Calculated properties

PBE predicts that monoclinic ordered CdS$_{0.75}$Se$_{0.25}$ (C2/m) (-1% biaxial strain in the (001) plane) has a density of states within about 0.2 eV of the Fermi energy of 0.060 states/eV per atom, a total energy per atom referenced to zero strain of 1.932 meV per atom and a half-trace of the in-plane stress tensor (compression negative) of -1.240 GPa.